First-principles data

LiNbO3-type ZnPbO3 in R3c by AM05 -> volume 12.3 Å³ per atom
hexagonal LuFrSe2 in P6_3/mmc by r²SCAN -> energy of formation -1.91 eV per atom
rhombohedral cesium niobate (CsNbO3) in R3m by r²SCAN -> lattice constant a 5.997 Å, lattice constant c 7.404 Å, density 5.914 g/cm³, mean distance to the nearest neighbour 2.069 Å, mean distance from Cs to its 12 nearest neighbours 3.013 Å
tetragonal GaYO2S in P4mm by SevenNet-l3i5+D3(BJ) (machine-learned potential) -> energy of formation -2.39 eV per atom
tetragonal Al5CuZr in P4/mmm by GGA-PBEsol -> lowest optical phonon at the zone centre (negative if imaginary) 133.2 cm⁻¹, resistivity from phonons at 300 K (in the basal plane) 28.37 μΩ cm, resistivity from phonons at 300 K (along c) 34.48 μΩ cm, electron-phonon coupling constant λ 0.735, electrons' mean free path at 300 K 4.461 nm
orthorhombic BiIn4Cu2SbTe4 in C222 by PET-MAD-S 1.6 (machine-learned potential) (remark: without LO-TO splitting) -> top optical phonon 178 cm⁻¹
monoclinic BiInS2 in C2/m by GGA-PBEsol -> lattice constant a 16.92 Å, lattice constant b 3.748 Å, lattice constant c 6.463 Å, density 6.336 g/cm³, mean distance to the nearest neighbour 2.626 Å, β of the conventional cell 97.08 °
orthorhombic Ni5Hf in Cmmm, -3% biaxial strain in the (100) plane by TASK (remark: doubtful: the average over energy may be far from the value at the Fermi level itself, and can even change the other way) -> density of states within about 0.2 eV of the Fermi level 0.850 states/eV per atom
cubic boron nitride (BN) in F-43m, +1.2% uniaxial strain along [001] by PET-MAD-S 1.6 (machine-learned potential) -> energy relative to the unstrained cell 1.781 meV/atom, uniaxial stress, positive in tension 8.055 GPa
monoclinic Ga2Si2O7 in C2/m by r²SCAN -> mean electron mass 0.40 electron masses
hexagonal Sc2PBi in P6_3/mmc, at 2 GPa by r²SCAN -> density of states within about 0.2 eV of the Fermi level 0.448 states/eV per atom
monoclinic ordered Sn2Te2Se0.5S0.5 in P2/m by rVV10 -> energy of formation -0.27 eV per atom
zinc-blende AlAs in F-43m, +1% biaxial strain in the (111) plane by r²SCAN -> static permittivity 10.3 [lab value: unstrained AlAs (zincblende, F-43m): static permittivity = 10.1 (300 K)]
HfSc3Ni2 in Fmm2 by DFT-LDA (remark: doubtful: it includes the strain energy of another functional's geometry) -> energy of formation -0.27 eV per atom
ScGaAl2N4 in P4mm, at 6 GPa by r²SCAN -> lowest optical phonon at the zone centre (negative if imaginary) 162.8 cm⁻¹, mean lattice thermal conductivity at 300 K 10.34 W/(m K), lattice thermal conductivity across the c axis at 300 K 11.23 W/(m K), lattice thermal conductivity along the c axis at 300 K 8.571 W/(m K), mean lattice thermal conductivity at 300 K with a single isotope of each element 10.36 W/(m K)
tetragonal GaAuI4 in I-4 by evGW0@r2SCAN -> calculated band gap 3.63 eV